1. bare W(110), reaction Mo(NMe2)4 → C8H23MoN4* + H* (by C-H scission; Mo(NMe2)4 = tetrakis(dimethylamido)molybdenum) at a full inhibitor layer of aniline (bound by aniline → C6H6N* + ½ H2; 2.7 per nm²), less one molecule per cell,, 1.48 nm² cell: r²SCAN+rVV10 (remark: not checked against measurements; an unconfirmed saddle) energy of the transition state with respect to the separated reactants -0.37 eV, inhibitor-induced shift in transition-state energy (inhibited minus uninhibited surface, each at its best site) 4.02 eV
2. amorphous MoO3 with 4.1 OH per nm² (a model of molybdenum's native oxide), bis(ethylbenzene)molybdenum adsorbed, 1.46 nm² cell: transition-state theory on r²SCAN+rVV10 (remark: not checked against measurements; one patch of a glass that a learned potential made) activation energy for molecular desorption from the Arrhenius equation at 250 °C 2.51 eV, log10 of the prefactor of molecular desorption in s⁻¹ at 250 °C 18.8, decadic logarithm of the molecular desorption rate constant in s⁻¹ at 150 °C -11.0, decadic logarithm of the molecular desorption rate constant in s⁻¹ at 250 °C -5.3, decadic logarithm of the molecular desorption rate constant in s⁻¹ at 350 °C -1.4, decadic logarithm of the molecular desorption rate constant in s⁻¹ at 450 °C 1.3
3. F-terminated amorphous Al<sub>2</sub>O<sub>3</sub> (7.2 F nm⁻²), reaction Hf(NEtMe)4 → Hf(NEtMe)3* + NEtMe* (Hf(NEtMe)4 = tetrakis(ethylmethylamido)hafnium), in-plane cell area 2.22 nm²: ωB97M-V//r²SCAN+rVV10 (remark: r2SCAN+rVV10 missed its lab check on barriers; includes a rearrangement of the surface; one patch of a glass that a learned potential made; the slab has a lower form) transition-state energy relative to the adsorbed state 0.91 eV
4. TiC(100) (clean surface), reaction MoOCl4 → MoOCl3* + Cl*, 1.21 nm² surface unit cell, gas-phase pressure of 10 Pa: transition-state theory on rev-vdW-DF2//r²SCAN+rVV10 (remark: this method missed its lab check on sticking probabilities) Arrhenius activation energy of the reaction from the adsorbed state at 250 °C 0.62 eV, log10[k(250 °C)/s⁻¹] for the adsorbed precursor state reacting 6.9, log10 k<sub>r</sub> (reverse reaction, k<sub>r</sub> in s⁻¹) at 250 °C 5.5, log10 of the forward rate per site in s⁻¹ at 250 °C, ignoring the reverse reaction 4.2
5. non-crystalline HfO<sub>2</sub> with 6.7 surface OH groups per square nanometer, reaction [C2H5O]* + Hf(MeCp)2Me(OMe) → Me* + [C2H5O]Hf(MeCp)2(OMe) (Hf(MeCp)2Me(OMe) = methoxo(methyl)bis(methylcyclopentadienyl)hafnium) at a full inhibitor layer of ethanol (bound by EtOH + OH* → C2H5O* + H2O; 5.9 per nm²), less one molecule per cell,, 1.19 nm² surface unit cell, gas-phase pressure of 10 Pa: transition-state theory on optB88-vdW//r²SCAN+rVV10 (remark: not checked against measurements; from a constrained structure, not a true saddle; one patch of a glass that a learned potential made; with estimated vibrations) log10[k(250 °C)/s⁻¹] for the adsorbed precursor state reacting -17.3
6. pristine W-terminated WC(0001) surface, reaction Ru(tmm)(CO)3 → C7H5O3Ru* + H* (by C-H scission; Ru(tmm)(CO)3 = tricarbonyl(trimethylenemethane)ruthenium), in-plane cell area 0.88 nm²: optB88-vdW//r²SCAN+rVV10 (remark: r2SCAN+rVV10 missed its lab check on barriers; the adsorbed molecule has a nearly broken bond) transition-state energy relative to the adsorbed state 0.61 eV
7. bare Cu(111), reaction Ru(tmm)(CO)3 → Ru(tmm)(CO)2* + CO* (Ru(tmm)(CO)3 = tricarbonyl(trimethylenemethane)ruthenium) at a full inhibitor layer of octylphosphonic acid (bound by OctPO3H2 → PC8H18O3* + ½ H2; 5.4 per nm²), 1.48 nm² cell: rev-vdW-DF2//r²SCAN+rVV10 (remark: not checked against measurements; a surface atom is drawn up, over an unknown barrier; from a constrained structure, not a true saddle; the inhibitors move aside, over an unknown barrier) energy of the transition state with respect to the separated reactants 6.50 eV, transition-state energy relative to the adsorbed state 6.78 eV, inhibitor-induced shift in transition-state energy (inhibited minus uninhibited surface, each at its best site) 6.55 eV
8. (111) face of TiN with a complete fluorine adlayer in the bulk-continuation nitrogen sites, tetrakis(dimethylamido)hafnium adsorbed, in-plane cell area 0.93 nm²: optB88-vdW//r²SCAN+rVV10 (remark: not checked against measurements) molecular ΔE<sub>ads</sub> (negative for binding) -0.93 eV
9. non-crystalline SiO<sub>2</sub> with 4.1 surface OH groups per square nanometer, reaction O-[C3H9Si]* + AlHMe2 → O-AlHMe* + [C3H9Si]Me (AlHMe2 = hydridodimethylaluminium) at a full inhibitor layer of (dimethylamino)trimethylsilane (bound by SiMe3(NMe2) + H* → SiC3H9* + C2H7N; 2.8 per nm²), in-plane cell area 1.45 nm²: HSE06-D3(BJ)//r²SCAN+rVV10 (remark: not checked against measurements; one patch of a glass that a learned potential made; the slab has a lower form) energy of the transition state with respect to the separated reactants 0.57 eV, transition-state energy relative to the adsorbed state 1.27 eV, ΔE<sub>rxn</sub> (separated reactants → adsorbed products) -0.65 eV, reaction energy to the fully separated products, referenced to the separated reactants -1.08 eV
10. hydroxylated monoclinic ZrO2(-111), with 4.5 bridging OH per nm², carrying the product of O-H* + Mo(MeCp)(CO)2(NO) → O-Mo(CO)2(NO)* + MeCpH, H2 adsorbed, 1.33 nm² surface unit cell, gas-phase pressure of 10 Pa: transition-state theory on r²SCAN+rVV10 (remark: not checked against measurements; the reference surface relaxed to a lower form) log10 of the fractional coverage of physisorbed or chemisorbed intact molecules in equilibrium with the gas at 250 °C, not counting reactions -7.0
11. bare Co(0001), reaction CoCp(CO)2 → Co(CO)2* + C5H5* (CoCp(CO)2 = dicarbonyl(cyclopentadienyl)cobalt) at a full inhibitor layer of aniline (bound by aniline → C6H6N* + ½ H2; 2.0 per nm²), less one molecule per cell,, 1.47 nm² cell, gas at 10 Pa: transition-state theory on optB88-vdW//r²SCAN+rVV10 (remark: not checked against measurements; from a constrained structure, not a true saddle; other bonds change too; the product can fall back, so it assumes a further step that takes 1 s; with estimated vibrations) log10(net TOF / s⁻¹) at 150 °C, without competing reactions -10.2, log10(net TOF / s⁻¹) at 250 °C, without competing reactions -8.2, log10(net TOF / s⁻¹) at 350 °C, without competing reactions -6.8
12. a-Si<sub>3</sub>N<sub>4</sub> with 4.3 NH<sub>2</sub>/nm² and 4.3 NH/nm², reaction C8H18O3P* + H* → C8H18 + HO3P* at a full inhibitor layer of octylphosphonic acid (bound by OctPO3H2 + NH2* → PC8H18O3* + NH3; 4.3 per nm²), in-plane cell area 1.16 nm²: optB88-vdW//r²SCAN+rVV10 (remark: r2SCAN+rVV10 missed its lab check on layers' densities and losses; its edge-sharing tetrahedra may be unusually reactive; one patch of a glass that a learned potential made; other bonds change too; the slab has a lower form) reaction energy with products adsorbed 2.41 eV, overall reaction energy to the desorbed, non-interacting products 3.38 eV, desorption energy E<sub>des</sub> of the gas-phase product 0.97 eV